First-principles data

Formula	Space group	System	Method	Remark	Result
Si(111) with each topmost Si atom capped by a single H	-	band of the antisymmetric deformation of CH3 bonded to N (mixed with the umbrella of CH3 bonded to N; the lower in wavenumber of 2 such; 3 modes per cell) at the reacting site after the step Si-H* + Hf(NEtMe)4 → Si-Hf(NEtMe)3* + HNEtMe, cell area 1.2 nm²	DFT (PBEsol)	the product may have lower forms	harmonic wavenumber (intensity-weighted mean) 1367 cm-1
alpha-quartz SiO2	P3221	F on O's site next to a vacancy of Si, charge -1, C1 symmetry, local vibrational mode: the highest of 2, mainly a stretch of O-O, in a phonon gap	PBEsol at r2SCAN's lattice	its lab check passed, but had no case like this	harmonic wavenumber 980 cm-1